Computed values

Formula  Symmetry  Case  Theory  Remark  Result
H/Ge(001)-(2×1) (fully covered apart from the reacting sites)  -  band of the Ge-Si stretch of SiH3 bonded to Ge (2 modes per cell) at the reacting site after the step Si2H6(g) → SiH3* + SiH3* (at the two atoms of one dimer (bare Ge and bare Ge)), 2.6 nm² per periodic cell  rev-vdW-DF2  not checked against measurements; the product may have lower forms  IR intensity per cell from the dynamic dipole normal to the surface 0.0 km/mol
bare NiSi(010), in the setting Pnma, whose b is the shortest axis  -  Cl atom (in Cl2Sn; bonded to Sn, and to 2 Ni of the surface) of reacted SnCl4 (split into Cl2Sn (on Ni and Si) and 2 × Cl (on Si)), coverage 0.89 per nm²  PBEsol ΔSCF on r2SCAN+rVV10 geometries  its lab check passed, but had no case like this; the thin slab distorts; the surface is metastable, as it has a lower form; other products may be lower  Cl 2p3/2 core-level binding energy (CLBE, Fermi-level reference, aligned to one measured peak) 198.32 eV
the gas-phase dissociative ionization e⁻ + ZrPhCl3 → ZrCl3⁺ + Ph + 2 e⁻  -  -  r2SCAN-D4//ωB97X-D3(BJ)  not checked against measurements  E_th (thermochemical, 0 K) 11.03 eV
amorphous HfF4  -  reaction Hf(acac)* + F* + Hacac(g) → Hf(acac)2* + HF(g) at a top Hf atom (originally bonded to 6 F), 1.39 nm² cell  RPBE//r2SCAN+rVV10  not checked against measurements; a state may be metastable; one site of one small amorphous model  energy of reaction for ligand uptake 1.30 eV
diamond cubic Si  Fd-3m  interstitial K, charge +1  HSE06 (partly with r2SCAN force constants) + T-matrix  not checked against measurements  frequency of resonant phonon scattering 7.5 THz
Al(111) with 0.9 Br per nm² on its terrace  -  etch step *AlBr2 + *Br → AlBr3(g) (the Al is an adatom, and takes Br from the terrace), 1.10 nm² cell  r2SCAN+rVV10  not checked against measurements  activation energy from the initial state 0.07 eV; reverse barrier height referenced to the adsorbed products 0.33 eV; highest overall barrier between any state and a later state, with the desorption step counted 1.36 eV
clean (110) surface of molybdenum  -  surface Mo atom (bonded to 10 Mo, and to 2 C and Co of the adsorbate; 0.2 Å above the adsorbate-free surface's top heavy atom) beside intact adsorbed CoCp2, at a coverage of 0.89/nm²  r2SCAN ΔSCF on r2SCAN+rVV10 geometries  its lab check passed, but had no case like this; partly dissociated, with a bond stretched by over 18%  Mo 3d5/2 core-level binding energy (CLBE, Fermi-level reference, aligned to one measured peak) 227.82 eV; Mo 3d5/2 BE shift from the substrate signal -0.08 eV; initial-state component of the Mo 3d5/2 binding energy shift with respect to the substrate line 0.04 eV; ΔBE_final(Mo 3d5/2) vs. substrate peak -0.12 eV
amorphous HfO₂ film surface with an areal OH density of 6.7/nm²  -  reaction O-[C5H13O2Si]* + HfCp2Me2 → O-Hf(C5H5)2Me* + [C5H13O2Si]Me* (HfCp2Me2 = bis(cyclopentadienyl)dimethylhafnium) at a full inhibitor layer of trimethoxy(propyl)silane (bound by Si(nPr)(OMe)3 + H* → SiC5H13O2* + CH4O; 2.5 per nm²), less one molecule per cell,, in-plane cell area 1.19 nm²  HSE06-D3(BJ)//r2SCAN+rVV10  not checked against measurements; one patch of a glass that a learned potential made  energy of the adsorbed products relative to the separated reactants -0.33 eV
pair of neutral O and Sb atoms in vacuum  -  lowest electronic state found, unrestricted calculation  scalar-relativistic MP2  unlike r2SCAN's  difference between the numbers of majority- and minority-spin electrons at 1 Å 1
the reaction Al(N(CH3)2)3* + RuCl4* → Al(N(CH3)2)3Cl* + RuCl3* on Al-terminated RuAl(100)  -  -  optB88-vdW//rev-vdW-DF2  this method puts whole depositions too far uphill; a bond is so stretched that an adsorbate may be little more than its pieces  reaction energy at infinite separation of the adsorbed species -0.41 eV
aqueous conversion of [ScF(H2O)5]²⁺ (octahedral, singlet) to [ScF(H2O)7]²⁺ (dodecahedral, singlet)  -  any H2O consumed or released counted as liquid water  r2SCAN-D4/SMD//B3LYP-D4 with no outer waters  not checked against measurements  ΔG° at 25 °C 22.6 kJ/mol
cubic Pt  Fm3̄m  Mg substituting for Pt at an intrinsic stacking fault (ISF) on (111)  r2SCAN meta-GGA  not checked against measurements  E_seg at the site nearest the fault plane, negative for binding -0.016 eV; ΔE_seg (most favorable site near the fault, negative = segregation favored) -0.073 eV
wurtzite-type AlN with scandium on 16.7% of the cation sites, segregated to every second (0001) plane  -  Al₄₀Sc₈N₄₈ periodic cell, no epitaxial constraint, relaxed lattice  DFT-LDA  -  longitudinal bulk acoustic wave velocity along the c axis, open circuit 9.77 km/s
surface reaction Mo((CH₃)₃CNH)(NH)(ads) → Mo(NH)(ads) + (CH₃)₃CNH(ads) on Mo/N-terminated β-Mo₂N(001)  -  -  optB88-vdW//rev-vdW-DF2  this method puts whole depositions too far uphill; the program warned about an electronic state  reaction energy at infinite separation of the adsorbed species 1.03 eV
adsorbed Al(CH₃)Br on W(110)  -  -  rev-vdW-DF2  a bond is so stretched that an adsorbate may be little more than its pieces; some starts fell apart, so it may be short-lived  shortest Al–W bond length between adsorbate and surface 2.62 angstrom; shortest Br–W bond length between adsorbate and surface 2.68 angstrom; length of the Al–C bond in the adsorbed state 1.96 angstrom; length of the C–H bond in the adsorbed state 1.10 angstrom
alpha-Al₂O₃  -  nitrogen dopant on an oxygen site, q = -1, w/o free-carrier scattering, directional avg.  HSE06 (partly with r2SCAN force constants) + T-matrix and Boltzmann transport  the same calculation in r2SCAN missed its lab check on dopants that give free carriers; the defect's scattering is probably a little low  κ_lat(300 K) at a defect concentration of 1×10¹⁷ cm⁻³ 37.3 W/mK; κ_L at 300 K with 1 × 10¹⁸ defects/cm³ 37.3 W/mK; lattice heat conductivity for 1 × 10¹⁹ defects per cubic centimeter at 300 K 37.2 W/mK; lattice thermal conductivity at 300 K for a defect concentration of 1 × 10²⁰ cm⁻³ 36.0 W/mK; lattice thermal conductivity at 300 K for a defect concentration of 1 × 10²¹ cm⁻³ 30.3 W/mK
reaction TiCl* + H* → Ti* + HCl* on Si-terminated C54-TiSi2(111)  -  -  rev-vdW-DF2  this method missed its lab check  barrier height from the separately adsorbed reactants 2.23 eV
non-crystalline InGaZnO₄ formed by cooling at 270 kelvin per picosecond  -  O atom (neighbours In at 2.05 Å (which has 5 O), In at 2.08 Å (6 O), In at 2.12 Å (6 O); 3.73 Å from the defect) at an O vacancy (charge 0; the missing O was bonded to 2 In and 1 Ga; nearest metals Ga at 1.1 Å, In at 2.0 Å, In at 3.0 Å, Zn at 3.2 Å and In at 3.6 Å)  LAK on r2SCAN geometries  such values missed their lab check; a learned potential made the glass; includes a lasting rearrangement of the glass  nuclear quadrupole coupling constant C_Q of ¹⁷O 3.54 MHz; electric-field-gradient (EFG) asymmetry η 0.46
7 atomic planes of B1 TaN(111), N-terminated, between CsCl-type RhAl(110) electrodes  -  layers given from bottom to top, coincidence supercell of 8:12:8 surface cells, strain ≤ 2.9%, close-packed directions rotated by 7° then 7° from one crystal to the next  r2SCAN meta-GGA  an idealized interface; a layer is distorted or partly rebuilt  sum of net atomic Bader charges in the bottom RhAl per unit area 4.8 e/nm²; Q_Bader/A of the TaN -9.7 e/nm²; net Bader charge per unit area of the upper RhAl 4.8 e/nm²
gas-phase reaction Si(NMe2)3(NEt2) → SiH(NMe2)3 + EtN=CHMe  -  -  CCSD(T)//PBE0-D3(BJ)  not checked against measurements  reaction enthalpy ΔH_r at T = 298 K 142.1 kJ/mol
cubic GaAs  -  platinum dopant on a gallium site, net magnetization 0 μB (q = -1), 1 μB (q = -2)  HISS  the spin is unsure; a lower electronic state was found; other motions may carry the capture; the carrier changes its orbital on the way; such barriers missed their lab check, and real ones can be far lower  nonradiative hole capture barrier in the Marcus approximation, charge state -2 before capture 1.13 eV
aqueous oxidation of the Si-H bond of Si(SiH3)(PH2)(OH)-H (a cluster model of silicon with phosphorus) by HO2⁻  -  explicit solvation by 3 extra waters, 1 molar etchant, oxidation in more than one elementary step  r2SCAN-D4/SMD//B3LYP-D4  this method missed its lab check  ΔG‡(25 °C, largest rise from reactants or any earlier minimum) 28.8 kJ/mol; log10 k (Eyring, per bond, k in s⁻¹, 25 °C, 1 M etchant) 7.7
the gas-phase reaction Al(C2H5)F2 → AlF2 + C2H5  -  -  CCSD(T)//PBE0-D3(BJ)  not checked against measurements  reaction enthalpy Δ_rH at T = 298 K 330.1 kJ/mol
gaseous Zn(SMe)  -  name: (methanethiolato)zinc  ωB97X-D3(BJ)  -  Hirshfeld partial charge on zinc 0.24 e; Hirshfeld charge on the methanethiolato ligand -0.25 e; Hirshfeld spin density on Zn 0.77; Hirshfeld spin population on the methanethiolato ligand 0.23